bare Cu(111), surface Cu atom (bonded to 9 Cu, and to Cl of the adsorbate; 0.1 Å above the adsorbate-free surface's top heavy atom) beside intact adsorbed AsCl3, coverage 1.14 per nm²
functional: RPBE ΔSCF on r²SCAN+rVV10 geometries
remark: its lab check passed, but had no case like this; at best metastable, as a reacted form is lower
Fermi-referenced Cu 2p3/2 XPS binding energy calibrated to a single measured peak: 932.60 eV
Cu 2p3/2 CLS relative to the substrate component: -0.21 eV